Calculated properties

Calculations on scandium aluminate perovskite (Pnma, orthorhombic) with Slack's formula on r2SCAN's elastic constants yield a Slack-model lattice thermal conductivity κL at 300 K of 20.0 W/(m K).

Calculations on BeScON (Pca21, orthorhombic) with Slack's formula on r2SCAN's elastic constants yield a Slack-model lattice thermal conductivity κL at 300 K of 25.1 W/(m K).

Calculations on Al2WO6 (P-31m, trigonal) with Slack's formula on r2SCAN's elastic constants yield a Slack-model lattice thermal conductivity κL at 300 K of 59.6 W/(m K).

With Slack's formula on optB86b-vdW's elastic constants, we obtain for Cu2GeSb2S6 (I-42m, tetragonal) a Slack-model lattice thermal conductivity κL at 300 K of 0.7 W/(m K).